crystal  symmetry  system  theory  remark  result
trigonal TaNbC  P3m1  vanadium substituting for niobium, 25% V  HSE06  -  density of states within about 0.4 eV of the Fermi level 0.244 states/eV per atom
Sc4FeAl3  P4/mmm  -  r²SCAN-L  -  density of states within about 0.4 eV of the Fermi level 0.413 states/eV per atom
cubic MgIrRhAl  F-43m  neutral V_Mg, 32-atom cell  PBEsol  -  density of states within about 0.4 eV of the Fermi level 0.461 states/eV per atom
InGa2  Fd-3m  Hg substituting for In, 1 in 8  PBEsol  doubtful  density of states within about 0.4 eV of the Fermi level 0.441 states/eV per atom
trigonal NbWV2S8  P3m1  neutral Vac_S (site 6 of 8), 36-atom cell  HSE06+D3(BJ)  -  density of states within about 0.4 eV of the Fermi level 0.115 states/eV per atom; spin polarisation near the Fermi level -43.55 %; net spin moment of the cell 6.842 μB; largest spin moment on one atom 1.123 μB
Hf2TaS5Te  P3m1  P substituting for S (site 4 of 5), 1 in 20  HSE06+D3(BJ)  -  density of states within about 0.4 eV of the Fermi level 0.269 states/eV per atom
tetragonal Ga4N2AsSb  P-4m2  Te_Sb, 1 in 4  HSE06  doubtful  density of states within about 0.4 eV of the Fermi level 0.137 states/eV per atom
monoclinic PdIn2  C2/m  Sn_In (11-fold site), 1 in 24  r2SCAN  -  density of states within about 0.4 eV of the Fermi level 0.352 states/eV per atom
orthorhombic HfCrAl4  Pmma  Sc_Hf, 25% Sc  HSE06  -  density of states within about 0.4 eV of the Fermi level 0.385 states/eV per atom; spin polarisation near the Fermi level -20.10 %; net spin moment of the cell 9.508 μB; largest spin moment on one atom 3.104 μB
orthorhombic Zr2Ag2In3Sn  Fmmm  -  r²SCAN+rVV10  -  density of states within about 0.4 eV of the Fermi level 0.330 states/eV per atom; energy of mixing from ZrAgIn2 and ZrAgSn2 in the P4/mmm structure -18.99 meV/atom
orthorhombic CoNiGe  Pmc21  -  HSE06  -  density of states within about 0.4 eV of the Fermi level 0.417 states/eV per atom
rhombohedral BiSb2Te4  R-3m  -  vdW-DF2  doubtful  density of states within about 0.4 eV of the Fermi level 0.461 states/eV per atom
tetragonal BaSn2Ge2  I4/mmm  neutral V_Ba, 25-atom cell  r²SCAN+SOC  -  density of states within about 0.4 eV of the Fermi level 0.394 states/eV per atom
tetragonal V4MoRh5  P4/mmm  Ti_V (site 1 of 2), 25% Ti  r2SCAN  -  density of states within about 0.4 eV of the Fermi level 0.987 states/eV per atom
trigonal Ti3W3Al2C4  P3m1  Mo_Ti (site 3 of 3), 11.1% Mo  r2SCAN  -  density of states within about 0.4 eV of the Fermi level 0.430 states/eV per atom
trigonal Rh5Co8Ni3  P3m1  Fe_Co (site 4 of 8), 12.5% Fe  TM  -  density of states within about 0.4 eV of the Fermi level 1.140 states/eV per atom; spin polarisation near the Fermi level -31.49 %; net spin moment of the cell 18.84 μB; largest spin moment on one atom 2.763 μB
MoSi7C8  I-4m2  -  HSE06  -  density of states within about 0.4 eV of the Fermi level 0.017 states/eV per atom; largest spin moment on one atom 1.165 μB
hexagonal Sc6OsTe2  P-62m  I_Te, 1 in 6  SG4  -  density of states within about 0.4 eV of the Fermi level 0.929 states/eV per atom
In2PSb  P3m1  Si substituting for P, 1 in 9  PBEsol  -  density of states within about 0.4 eV of the Fermi level 0.137 states/eV per atom
cubic RhCo3  Pm-3m  Nb_Rh, 1 in 8  PBEsol  -  density of states within about 0.4 eV of the Fermi level 1.345 states/eV per atom; spin polarisation near the Fermi level -33.88 %; net spin moment of the cell 40.65 μB; largest spin moment on one atom 1.635 μB
cubic ordered Hf0.75Zr0.25C  Pm-3m  -  HSE06  doubtful: the k-mesh, or the interpolation on it, may be too coarse  density of states within about 0.4 eV of the Fermi level 0.085 states/eV per atom
γ-TiAl  P4/mmm  Mg substituting for Al, 25% Mg  HSE06  -  density of states within about 0.4 eV of the Fermi level 0.650 states/eV per atom
orthorhombic Co3Ga2Ge  Cmmm  Al_Ge, 1 in 4  r2SCAN  -  density of states within about 0.4 eV of the Fermi level 0.412 states/eV per atom; spin polarisation near the Fermi level 24.36 %; net spin moment of the cell 6.997 μB; largest spin moment on one atom 0.722 μB
tetragonal LaY2In9  P4/mmm  -  HSE06  -  density of states within about 0.4 eV of the Fermi level 0.376 states/eV per atom